Simulation summary

Crystal & Space group & System & Theory & Remark & Result & observed \\
\hline
Sr$_2$TiSnO$_6$ (100) surface & I4/m & d$_{slab}$ = 8.4 Å & DFT (PBEsol) & - & IP 6.24 eV & - \\
Mo2ReSe8W & No. 44 & point defect P_Se (site 3 of 4), 12.5% P & r2SCAN+D3(BJ) & - & cell length a 3.310 Å; cell length b 24.97 Å; c lattice constant 5.686 Å; mean dopant–neighbour distance over the 3 closest atoms 2.410 Å; relative change in volume per atom -4.051 % & - \\
Rh$_2$S$_3$ (0001) surface & R$\bar{3}$c & d$_{slab}$ = 5.3 Å & LAK & - & theoretical E$_g$ 0.17 eV & bulk Rh2S3 (orthorhombic, Pbcn): band gap = 0.8 eV (thermal gap) \\
CdAlGaS4 & P2 & Hg substituting for Cd (site 2 of 2), 1 in 4 & WC & doubtful: it includes the strain energy of another functional's geometry & substitutional energy 0.63 eV & - \\